DFT results

Q: What does optB86b-vdW give for the neutral nitrogen vacancy (site 2 of 3) in Ti7CN6 (C2/m, monoclinic) (42 atoms per supercell, pure elements as reference) (remark: doubtful: it includes the strain energy of another functional's geometry)?
A: The formation energy is 2.95 eV.

Task: estimate the r2SCAN result for a neutral lanthanum antisite on the indium site in La6In2O (Fm-3m, cubic) (36 atoms per supercell, pure elements as reference).
Answer: formation energy 2.40 eV

Task: estimate the PET-MAD-S 1.6+D3(BJ) (machine-learned potential) result for the neutral selenium vacancy (site 2 of 3) in Cd5SSe3Te (Cm, monoclinic) (30 atoms per supercell, pure elements as reference).
Answer: formation energy 3.06 eV

Q: What does SevenNet-0 (machine-learned potential) give for a neutral Pt vacancy in VFePtPd (I-4m2) (32-atom cell, from the pure elements)?
A: The formation energy is 2.20 eV.